DFT results

Al3Sc(111) on MgO(110) (rock salt structure); r2SCAN+rVV10 with HSE06 band edges; Ec − EF at the interface 2.24 eV
Ta2C(0001) [P-3m1] contact to La2Si2O7(011) [P21/c]; r2SCAN+rVV10 with HSE06 band edges (remark: this method failed a lab check: a barrier's change between two metals on one substrate); Ec − EF at the interface 2.14 eV; EF − Ev at the interface 4.81 eV
Co(0001)/ZrSe3 monolayer contact; r2SCAN+rVV10 with HSE06 band edges (remark: the sheet didn't stay whole; this method failed a lab check: a barrier's change between two contacts, against spectra); Ec − EF at the interface 0.253 eV; EF − Ev at the interface 0.971 eV
TiSi(110) [Pnma] contact to InP(110) [F-43m]; r2SCAN+rVV10 with HSE06 band edges (remark: this method failed a lab check: a barrier's change between two metals on one substrate); Ec − EF at the interface 0.494 eV; EF − Ev at the interface 0.888 eV
Fm-3m Al(100) on P21/m Bi2In4S9(100); r2SCAN+rVV10 with HSE06 band edges (remark: this method failed a lab check: a barrier's change between two metals on one substrate); Ec − EF at the interface -0.150 eV; EF − Ev at the interface 2.45 eV
PtGe2 on Ge(111); r2SCAN with HSE06 band edges; Ec − EF at the interface 0.713 eV; EF − Ev at the interface -0.0608 eV
Rh(111) [Fm-3m] contact to B6O(0001) [R-3m]; r2SCAN+rVV10 with HSE06 band edges (remark: this method failed a lab check: a barrier's change between two metals on one substrate); Ec − EF at the interface 0.809 eV; EF − Ev at the interface 2.00 eV
MgCu2(111) [Fd-3m] contact to CdSe(10-10) [P63mc]; r2SCAN+rVV10 with HSE06 band edges (remark: this method failed a lab check: a barrier's change between two metals on one substrate); Ec − EF at the interface -0.000658 eV; EF − Ev at the interface 1.46 eV
NbN(10-10) [P-6m2] contact to RbNdSe2(10-14) [R-3m]; r2SCAN+rVV10 with HSE06 band edges (remark: this method failed a lab check: a barrier's change between two metals on one substrate; 4f levels left out); Ec − EF at the interface 2.20 eV; EF − Ev at the interface 0.305 eV
Cr(100)/PdSe2 monolayer contact; r2SCAN+rVV10 with HSE06 band edges (remark: the sheet didn't stay whole; this method failed a lab check: a barrier's change between two contacts, against spectra); Ec − EF at the interface 1.39 eV; EF − Ev at the interface 0.851 eV
NbN(10-10) [P-6m2] contact to Cu2HgSiTe4(001) [I-42m]; r2SCAN+rVV10 with HSE06 band edges (remark: this method failed a lab check: a barrier's change between two metals on one substrate); Ec − EF at the interface 0.618 eV; EF − Ev at the interface 0.0752 eV
Ac(111) [Fm-3m] contact to InSe(0001) [P63/mmc]; r2SCAN+rVV10 with HSE06 band edges (remark: this method failed a lab check: a barrier's change between two metals on one substrate); Ec − EF at the interface 0.652 eV; EF − Ev at the interface 0.469 eV